First-principles data

Ti3Pt4Bi2Sb2 [I-42m], 600 K | DFT-r2SCAN | phonon frequency below which 50% of the heat is carried for a grain size of 100 nm 46 cm⁻¹ | phonon frequency below which 90% of the heat is carried for a grain size of 100 nm 92 cm⁻¹
bixbyite-type terbium(III) oxide, 600 K | DFT-r2SCAN | phonon frequency below which 50% of the heat is carried for a grain size of 100 nm 58 cm⁻¹ | phonon frequency below which 90% of the heat is carried for a grain size of 100 nm 139 cm⁻¹
B1 manganese(II) oxide, 300 K | r²SCAN+U | phonon frequency below which 50% of the heat is carried for a grain size of 100 nm 137 cm⁻¹ | phonon frequency below which 90% of the heat is carried for a grain size of 100 nm 273 cm⁻¹
cerium phosphate (CePO4) [P6222], 300 K | r²SCAN+U | phonon frequency below which 50% of the heat is carried for a grain size of 100 nm 64 cm⁻¹ | phonon frequency below which 90% of the heat is carried for a grain size of 100 nm 187 cm⁻¹
Sr3Ga2N4 [Pnna], 300 K | DFT-r2SCAN | phonon frequency below which 50% of the heat is carried for a grain size of 100 nm 62 cm⁻¹ | phonon frequency below which 90% of the heat is carried for a grain size of 100 nm 272 cm⁻¹
ScNbNi2Sn2 [R3m], at 300 K | DFT-r2SCAN | phonon frequency below which 50% of the heat is carried for a grain size of 100 nm 87 cm⁻¹ | phonon frequency below which 90% of the heat is carried for a grain size of 100 nm 165 cm⁻¹
Gd3ONSe2 [C2/m], 300 K | DFT-r2SCAN | phonon frequency below which 50% of the heat is carried for a grain size of 100 nm 66 cm⁻¹ | phonon frequency below which 90% of the heat is carried for a grain size of 100 nm 158 cm⁻¹
BaPdF4 [I4/mcm], at 300 K | DFT-r2SCAN | phonon frequency below which 50% of the heat is carried for a grain size of 100 nm 42 cm⁻¹ | phonon frequency below which 90% of the heat is carried for a grain size of 100 nm 131 cm⁻¹
ordered Ca2Ge0.5Si0.5 [R-3m], 300 K | DFT-r2SCAN | phonon frequency below which 50% of the heat is carried for a grain size of 100 nm 92 cm⁻¹ | phonon frequency below which 90% of the heat is carried for a grain size of 100 nm 170 cm⁻¹
TlAgZnF6 [P-31c], 300 K | DFT-r2SCAN | phonon frequency below which 50% of the heat is carried for a grain size of 100 nm 33 cm⁻¹ | phonon frequency below which 90% of the heat is carried for a grain size of 100 nm 197 cm⁻¹
NaMnO2 [Pmmn], at 300 K | r²SCAN+U | phonon frequency below which 50% of the heat is carried for a grain size of 100 nm 180 cm⁻¹ | phonon frequency below which 90% of the heat is carried for a grain size of 100 nm 458 cm⁻¹
ordered Sr0.5Ca0.5P [P-62m], 300 K | r²SCAN+rVV10 | phonon frequency below which 50% of the heat is carried for a grain size of 100 nm 85 cm⁻¹ | phonon frequency below which 90% of the heat is carried for a grain size of 100 nm 189 cm⁻¹
La3ONS2 [C2/m], 300 K | DFT-r2SCAN | phonon frequency below which 50% of the heat is carried for a grain size of 100 nm 64 cm⁻¹ | phonon frequency below which 90% of the heat is carried for a grain size of 100 nm 139 cm⁻¹
manganese dioxide (MnO2) [P42/m], 600 K | r²SCAN+U | phonon frequency below which 50% of the heat is carried for a grain size of 100 nm 157 cm⁻¹ | phonon frequency below which 90% of the heat is carried for a grain size of 100 nm 336 cm⁻¹
InAl4Sb5 [Imm2], at 600 K | r²SCAN+rVV10 | phonon frequency below which 50% of the heat is carried for a grain size of 100 nm 62 cm⁻¹ | phonon frequency below which 90% of the heat is carried for a grain size of 100 nm 115 cm⁻¹
SrMoSbO6 [P-31c], at 600 K | r²SCAN+U | phonon frequency below which 50% of the heat is carried for a grain size of 100 nm 61 cm⁻¹ | phonon frequency below which 90% of the heat is carried for a grain size of 100 nm 253 cm⁻¹
Sr3TiGe2O9 [P-3m1], 300 K | DFT-r2SCAN | phonon frequency below which 50% of the heat is carried for a grain size of 100 nm 140 cm⁻¹ | phonon frequency below which 90% of the heat is carried for a grain size of 100 nm 350 cm⁻¹
MgHgSn2P4 [I-4], 300 K | r²SCAN+rVV10 | phonon frequency below which 50% of the heat is carried for a grain size of 100 nm 66 cm⁻¹ | phonon frequency below which 90% of the heat is carried for a grain size of 100 nm 124 cm⁻¹
gadolinium niobate (GdNbO4) [P2/c], 300 K | DFT-r2SCAN | phonon frequency below which 50% of the heat is carried for a grain size of 100 nm 88 cm⁻¹ | phonon frequency below which 90% of the heat is carried for a grain size of 100 nm 347 cm⁻¹
dolomite-type CaSn(BO3)2, 600 K | DFT-r2SCAN | phonon frequency below which 50% of the heat is carried for a grain size of 100 nm 97 cm⁻¹ | phonon frequency below which 90% of the heat is carried for a grain size of 100 nm 228 cm⁻¹
NaErS2 [R-3m], 600 K | DFT-r2SCAN | phonon frequency below which 50% of the heat is carried for a grain size of 100 nm 75 cm⁻¹ | phonon frequency below which 90% of the heat is carried for a grain size of 100 nm 146 cm⁻¹
HgGaSbTe [R3m], 300 K | r²SCAN+rVV10 | phonon frequency below which 50% of the heat is carried for a grain size of 100 nm 51 cm⁻¹ | phonon frequency below which 90% of the heat is carried for a grain size of 100 nm 83 cm⁻¹
AgInSbSe4 [Imma], 300 K | r²SCAN+rVV10 | phonon frequency below which 50% of the heat is carried for a grain size of 100 nm 28 cm⁻¹ | phonon frequency below which 90% of the heat is carried for a grain size of 100 nm 110 cm⁻¹
ZnAlSbTe [R3m], at 600 K | r²SCAN+rVV10 | phonon frequency below which 50% of the heat is carried for a grain size of 100 nm 59 cm⁻¹ | phonon frequency below which 90% of the heat is carried for a grain size of 100 nm 98 cm⁻¹